First-principles data

formula	system	theory	remark	result
(100) face of Si0.5Ge0.5, 2×1 reconstructed and covered with one hydrogen per dimer atom, after gaining 3.3 HF units per square nanometer	recoil ejection of GeH2 from the surface, kick along the outward normal to the group GeH2 as a whole, which has 2 Ge-Si bonds to the surface and whose Ge lies 3.16 Å below the highest atom, 1.22 nm² cell at 0 K, one trajectory after a recoil of 6.368 eV	r2SCAN molecular dynamics	-	potential energy gain after 309.34 fs 4.57 eV; potential energy gain after 405.34 fs 4.70 eV; potential energy gain after 510.34 fs 4.52 eV; potential energy gain after 627.34 fs 4.66 eV
α-cristobalite SiO2(101) with 4.9 single silanols per nm², then modified (added HCl: 0.6 per nm²)	recoil ejection of Cl from the surface, kick along the outward normal to the Cl atom, which has 1 Cl-Si bond to the surface and lies 1.59 Å below the highest atom, 1.63 nm² cell at 0 K, one trajectory after a recoil of 6.793 eV	r2SCAN molecular dynamics	-	potential energy gain after 8.79 fs 1.16 eV; potential energy gain after 19.29 fs 2.69 eV; potential energy gain after 31.29 fs 3.73 eV; potential energy gain after 44.79 fs 4.26 eV; potential energy gain after 61.29 fs 4.69 eV; potential energy gain after 80.79 fs 5.30 eV
bare Si(100), with buckled dimers (p(2×2))	one impact of a neutral 35 eV Ar atom, incident along the normal, aimed at a point 0.1 Å from the highest Si atom, on a line that passes 0.10 Å from Si at the top and 1.82 Å from Si 1.4 Å below the top, slab at 0 K, depths below the host's highest atom, negative above it	r2SCAN molecular dynamics	one trajectory, not a mean	potential energy gain after 81.6 fs 17.34 eV; potential energy gain after 162.9 fs 21.99 eV; potential energy gain after 240 fs 18.02 eV; potential energy gain after 296.8 fs 16.23 eV; potential energy gain after 350.8 fs 14.51 eV; potential energy gain after 392.8 fs 13.00 eV
β-Si3N4(0001) with 6.0 Cl and 6.0 NH per nm²	recoil ejection of NH from the surface, kick along the outward normal to the group NH as a whole, which has 2 N-Si bonds to the surface and whose N lies 1.88 Å below the highest atom, 1.50 nm² cell at 0 K, one trajectory after a recoil of 11.86 eV	r2SCAN molecular dynamics	-	potential energy gain after 150.34 fs 10.03 eV; potential energy gain after 190.84 fs 8.95 eV; potential energy gain after 222.34 fs 7.95 eV
initially bare Cu(111), after adding 9.1 Cl per nm²	one impact of a neutral 25 eV Ar atom, incident along the normal, on a line that passes 0.30 Å from Cu 0.5 Å below the top and 1.30 Å from Cu 2.5 Å below the top, slab at 0 K, depths below the host's highest atom, negative above it	r2SCAN molecular dynamics	one trajectory, not a mean	potential energy gain after 165.8 fs 9.66 eV
rearranged form of amorphous InGaZnO4 with OH	recoil ejection of Ga(OH) from the surface, kick along the outward normal to the group Ga(OH) as a whole, which has 3 Ga-O bonds to the surface and whose Ga lies 2.48 Å below the highest atom, 1.16 nm² cell at 0 K, one trajectory after a recoil of 16.61 eV	r2SCAN molecular dynamics	may be off, as the trajectory didn't conserve energy well; a learned potential made the glass	potential energy gain after 8.73 fs 1.25 eV; potential energy gain after 17.73 fs 3.32 eV; potential energy gain after 28.23 fs 5.37 eV; potential energy gain after 38.73 fs 6.56 eV; potential energy gain after 52.23 fs 7.70 eV; potential energy gain after 65.73 fs 8.44 eV
bare Pt(111)	one impact of a neutral 6.8 eV Xe atom, incident at 45° from the normal, on a line that passes 1.08 Å from Pt at the top and 1.87 Å from Pt at the top, slab at 0 K, depths below the host's highest atom, negative above it	r2SCAN molecular dynamics	one trajectory, not a mean	potential energy gain after 369.2 fs 0.92 eV
bare W(100) slab	one impact of a neutral 8 eV He atom, incident along the normal, on a line that passes 0.77 Å from W at the top and 1.23 Å from W 1.5 Å below the top, slab at 0 K, depths below the host's highest atom, negative above it	r2SCAN molecular dynamics	one trajectory, not a mean	potential energy gain after 20.1 fs 1.83 eV; potential energy gain after 23.9 fs 1.23 eV; potential energy gain after 31.1 fs 0.40 eV; potential energy gain after 37.9 fs 0.22 eV; potential energy gain after 41.3 fs 0.21 eV; potential energy gain after 48.1 fs 0.17 eV
bare Mo(110) slab	one impact of a neutral 25 eV Ar atom, incident along the normal, aimed at a point 0.1 Å from the middle of the widest gap between the top atoms, on a line that passes 1.56 Å from Mo at the top and 1.72 Å from Mo at the top, slab at 0 K, depths below the host's highest atom, negative above it	r2SCAN molecular dynamics	one trajectory, not a mean	potential energy gain after 1.2 fs -0.03 eV; potential energy gain after 7.1 fs 0.04 eV; potential energy gain after 13 fs 0.40 eV; potential energy gain after 19 fs 1.58 eV; potential energy gain after 25.3 fs 5.35 eV; potential energy gain after 32.8 fs 13.84 eV
fluorinated (-111) facet of m-HfO2 carrying 18.3 F per nm²	one impact of a neutral 15 eV Ar atom, incident along the normal, aimed at a point 0.1 Å from the highest atom, which is F, on a line that passes 0.08 Å from F 1.8 Å above the top and 0.69 Å from Hf at the top, slab at 0 K, depths below the host's highest atom, negative above it	r2SCAN molecular dynamics	the total energy wasn't well conserved; one trajectory, not a mean	potential energy gain after 108.1 fs 8.19 eV; potential energy gain after 150.1 fs 8.44 eV
graphite(0001)	one impact of a neutral 5 eV Ar atom, incident at 45° from the normal, on a line that passes 1.90 Å from C at the top and 1.47 Å from C at the top, slab at 0 K, depths below the host's highest atom, negative above it	r2SCAN molecular dynamics	the total energy wasn't well conserved; one trajectory, not a mean	potential energy gain after 80.6 fs 1.51 eV; potential energy gain after 98.8 fs 1.26 eV; potential energy gain after 117 fs 1.34 eV; potential energy gain after 135.2 fs 1.25 eV; potential energy gain after 153.3 fs 1.04 eV; potential energy gain after 194.9 fs 0.52 eV
bare zinc-blende ZnS(110)	recoil ejection of S from the surface, kick along the outward normal to the S atom, which has 3 S-Zn bonds to the surface and lies 0.01 Å below the highest atom, 1.22 nm² cell at 0 K, one trajectory after a recoil of 7.819 eV	r2SCAN molecular dynamics	-	potential energy gain after 105.14 fs 6.70 eV
two-dimensional MoS2 monolayer	one impact of a neutral 25 eV H atom, incident along the normal, on a line that passes 1.44 Å from S at the top and 1.89 Å from S at the top, slab at 0 K, depths below the host's highest atom, negative above it	r2SCAN molecular dynamics	one trajectory, not a mean	potential energy gain after 54.7 fs 0.01 eV
bare 4H-SiC(11-20)	recoil ejection of C from the surface, kick along the outward normal to the C atom, which has 3 C-Si bonds to the surface and is outermost, 1.07 nm² cell at 0 K, one trajectory after a recoil of 10.97 eV	r2SCAN molecular dynamics	-	potential energy gain after 55.41 fs 9.27 eV
initially bare TiN(100), then modified (N replaced by O: 8.4 per nm²)	recoil ejection of O from the surface, kick along the outward normal to the O atom, which has 5 O-Ti bonds to the surface and lies 0.18 Å below the highest atom, 0.71 nm² cell at 0 K, one trajectory after a recoil of 9.712 eV	r2SCAN molecular dynamics	-	potential energy gain after 49.93 fs 7.97 eV; potential energy gain after 60.57 fs 8.13 eV
bare Ru(0001)	one impact of a neutral 25 eV H atom, incident along the normal, aimed at a point 0.1 Å from the highest Ru atom, on a line that passes 0.10 Å from Ru at the top and 1.48 Å from Ru 2.0 Å below the top, slab at 0 K, depths below the host's highest atom, negative above it	r2SCAN molecular dynamics	the pseudopotentials make the closest collision's repulsion too high; one trajectory, not a mean; leaves out the loss to the electrons, which may be larger	potential energy gain after 0.1 fs -0.38 eV; potential energy gain after 1 fs -1.65 eV; potential energy gain after 1.9 fs -2.53 eV; potential energy gain after 2.8 fs 8.84 eV; potential energy gain after 3.3 fs 24.67 eV; potential energy gain after 4.4 fs -1.15 eV